According to hybrid DFT (HSE06), the Au_Si–C_i center in diamond cubic silicon (space group Fd-3m) (charge -2, spin 1/2, about Cs symmetry, nucleus: Au with 5 Si at 2.42 to 2.52 Å, part of the defect, 3.48 Å from the atom with the most spin) (remark: transition-metal guests' couplings missed their lab check) has an isotropic part of the ¹⁹⁷Au hyperfine tensor of -3.26 MHz and a dipolar part T of the ¹⁹⁷Au hyperfine coupling (A∥ = a_iso + 2T) of 0.78 MHz.
At the hybrid DFT (HSE06) level, the Au_Si defect in β-silicon nitride (space group P63/m) (charge +1, spin 1, about C1 symmetry, nucleus: Au with 4 N at 1.94 to 2.14 Å, part of the defect, 1.94 Å from the atom with the most spin) (remark: transition-metal guests' couplings missed their lab check; the orbital term is left out, and may be large) shows an isotropic part of the ¹⁹⁷Au hyperfine tensor of -82.4 MHz and a dipolar part T of the ¹⁹⁷Au hyperfine coupling (A∥ = a_iso + 2T) of 9.26 MHz.